First-principles data

compound, symmetry, case, functional, remark, ΔHf [eV/atom]
CuPt-ordered In₀.₅Ga₀.₅P, R3m, -, DFT-PBE, -, -0.3
C₆PbSi₅, Cm, -, DFT (r2SCAN), -, 0.0
AlGa₃Sr, I4̄m2, -, DFT-PBE, -, -0.4
AlInO₆ScY, R3, -, DFT (LDA), -, -3.3
GeI₁₆Pb₆Sn, -, 2D sheet, DFT-PBEsol, -, -0.8
LiS₂Sb, C2/c, -, DFT-PBEsol, -, -0.7
Ga₂In₂SSe₃, Cm, "2D sheet, 1 layer", PBE+D3, -, -0.5
CaF₄Mg, Cmmm, -, DFT-PBE, -, -3.7
anti-bixbyite triberyllium diphosphide, -, -, DFT (r2SCAN), -, -0.3
TiMoCu2, Pmn21, -, DFT-PBEsol, doubtful: it includes the strain energy of another functional's geometry, 0.2
TaSi3C2Ge2, P3m1, -, MACE-MPA-0 (machine-learned potential), -, 0.2
BrCN₃Y₂, Cmmm, -, MACE-MPA-0 (machine-learned potential), -, -1.4